| Formula | System | Method | Remark | Result |
|---|---|---|---|---|
| a-HfO2 slab with 6.7 surface OH per nm² | reaction O-H* + Hf(MeCp)2Me(OMe) → O-Hf(MeCp)2(OMe)* + CH4 (Hf(MeCp)2Me(OMe) = methoxo(methyl)bis(methylcyclopentadienyl)hafnium) at a full inhibitor layer of aniline (bound by aniline + OH* → C6H6N* + H2O; 4.2 per nm²), simulation cell cross-section 1.19 nm² | HSE06-D3(BJ)//r2SCAN+rVV10 | not checked against measurements; a surface atom is drawn up, over an unknown barrier; from a constrained structure, not a true saddle; one patch of a glass that a learned potential made | saddle-point energy relative to the isolated reactants 2.99 eV; Ea from the adsorbed state 3.85 eV; change in transition-state energy on inhibition, inhibited minus uninhibited, most favourable site on each surface 3.66 eV |
| wurtzite beryllium oxide | Cl_O center | DFT (r2SCAN) | may be far off, from a poor partition | QTAIM charge of the Cl atom with the defect in the +1 charge state -0.91 e; QTAIM charge of the Cl atom with the defect in the 0 charge state -0.92 e; QTAIM charge of the Cl atom with the defect in the -1 charge state -0.93 e |
| amorphous InGaZnO_x (In/Ga/Zn molar ratio 10/1/1) | O atom (bonded to 4 In at 2.10 to 2.36 Å), quenched, defect-free, sample ID 3 | HSE06 on r2SCAN geometries | such values missed their lab check; a learned potential made the glass | electric quadrupole coupling constant C_Q of the O-17 nucleus -2.39 MHz |
| 4H-SiC(0001), with one H on each top Si atom | band of the bend of SiH bonded to three C (10 modes per cell) at the reacting site before the step Si-H* + MoO2Cl2 → Si-MoO2Cl* + HCl, 1.0 nm² cell | rev-vdW-DF2 | not checked against measurements | IR intensity per cell with the field normal to the surface 0.0 km/mol |
| the gas-phase reaction PMe2(SH) → PMe2 + SH | - | ωB97M-V//PBE0-D3(BJ) | not checked against measurements | ΔH_diss(298 K) of the bond 297.1 kJ mol⁻¹; Gibbs free energy of reaction at 298 K and 1 bar 252 kJ mol⁻¹; Gibbs free energy of reaction at 500 K and 1 bar 221 kJ mol⁻¹; Gibbs free energy of reaction at 700 K and 1 bar 190 kJ mol⁻¹ |
| α-cristobalite SiO2(101) with 4.9 single silanols per nm² | band of the O-H stretch of hydrogen-bonded OH bonded to Si (one mode per cell) at the reacting site after the step Mo(CO)6 → Mo(CO)5* + CO, 1.6 nm² cell | DFT (PBEsol) | the product may have lower forms | mean bond length ⟨r⟩ of the stretching bonds 0.983 Å |
| Cu substituting for W in amorphous W39Si23N38 | site average | RPBE on r2SCAN geometries | not checked against measurements; a learned potential made the glass; some hops differ from the host atom's; sites were chosen for an easy hop of the host's atom | Eb(solute–V_W), neighbouring pair, positive for attraction 0.23 eV; ΔQ relative to W self-diffusion (ΔEm − Eb, vacancy mechanism, Eb > 0 for attraction) -0.79 eV |
| rock salt Al0.67Sc0.33N with Ge on 18.8% of the cation sites and compensating vacancies on 6.25% of the cation sites | stress-free, one quasi-random Al20Sc16Ge9N48 cell | r2SCAN+rVV10 | - | effective coordination number of N 5.0; average bond distance of N to its bonded neighbors 2.071 Å |